First-principles data

FrKCl<sub>2</sub> (space group R-3m), (11-20) surface plane, 11.7 Å thick film by r²SCAN+D3(BJ) => ionisation energy 5.78 eV
CdO (space group I4/m), (101) surface, 10.4 Å film by HSE06 hybrid DFT => ionisation energy 6.40 eV
Tl<sub>2</sub>HgSe<sub>2</sub> (space group Pbam), (010) surface plane, 22.8 Å thick film by r²SCAN+rVV10 => ionisation energy 5.26 eV
Mn<sub>2</sub>CoO<sub>6</sub> (space group C2/m), 2D sheet, number of layers: 1 by r²SCAN+D3(BJ) (remark: not the ground state) => ionisation energy 8.45 eV
Pb<sub>4</sub>GeTe<sub>5</sub> (space group I4), (110) surface plane, 14.2 Å thick film by DFT (PBEsol) => ionisation energy 4.52 eV
Cd<sub>4</sub>SnSe<sub>5</sub> (space group I4/mmm), (100) surface plane, 8.0 Å thick film by r²SCAN+rVV10 => ionisation energy 5.47 eV
Ag2SiSe3 (space group Cmc21), (100) surface, 18.0 Å film by HSE06 hybrid DFT => ionisation energy 5.92 eV
AlB<sub>2</sub>As<sub>3</sub> (space group I-4m2), (100) surface plane, 8.9 Å thick film by HSE06 hybrid DFT => ionisation energy 4.82 eV
Tl<sub>2</sub>MnSnCl<sub>6</sub> (space group R-3), (11-20) surface plane, 11.1 Å thick film by r2SCAN meta-GGA (remark: not the ground state) => ionisation energy 5.83 eV
BaOsF6 (space group R-3m), (11-20) surface, 3.8 Å film by r²SCAN+rVV10 => ionisation energy 5.14 eV
Zr<sub>2</sub>Sn<sub>3</sub>S<sub>5</sub>Se<sub>5</sub> (space group Cm), 2D sheet, 2 layers thick by HSE06+D3(BJ) => ionisation energy 6.58 eV
SrMgSn (space group Pnma), (010) surface plane, 4.9 Å thick film by DFT (PBEsol) => ionisation energy 2.13 eV
ordered CuIn<sub>0.5</sub>Al<sub>0.5</sub>SSe (space group C2), (100) surface plane, 8.3 Å thick film by HSE06 hybrid DFT => ionisation energy 5.38 eV
SrCuSb (space group P6<sub>3</sub>/mmc), (11-20) surface plane, 8.9 Å thick film by DFT (PBEsol) => ionisation energy 3.71 eV
YTlSeTe (space group P-6m2), (11-20) surface plane, 4.2 Å thick film by HSEsol => ionisation energy 5.90 eV
ZrSnSe<sub>4</sub> (space group P2/c), 2D sheet, 2 layers thick by rev-vdW-DF2 => ionisation energy 6.14 eV
ordered Sr<sub>0.5</sub>Ca<sub>0.5</sub>ZnSn (space group P3m1), (11-20) surface plane, 9.3 Å thick film by TASK => ionisation energy 2.94 eV
CsPbBiCl<sub>6</sub> (space group P312), (11-20) surface plane, 7.3 Å thick film by PBEsol+D3(BJ) => ionisation energy 6.70 eV
ordered In<sub>0.5</sub>GaAl<sub>0.5</sub>O<sub>3</sub> (space group R-3), (11-20) surface plane, 10.3 Å thick film by DFT (PBEsol) => ionisation energy 7.37 eV
Al<sub>3</sub>AsSb<sub>2</sub> (space group I-4m2), (100) surface plane, 10.6 Å thick film by PBEsol+D3 => ionisation energy 4.91 eV
LaAgOSe (space group P4/nmm), (100) surface, 6.1 Å film by HISS => ionisation energy 4.20 eV
Cu2HfS3 (space group P21/m), (100) surface, 12.1 Å film by SOGGA => ionisation energy 4.85 eV
KNaPdS<sub>2</sub> (space group Cmc2<sub>1</sub>), (010) surface plane, 22.0 Å thick film by DFT (PBEsol) => ionisation energy 3.61 eV
K<sub>2</sub>TlCl<sub>3</sub> (space group Immm), (001) surface plane, 13.3 Å thick film by HSE06 hybrid DFT => ionisation energy 5.64 eV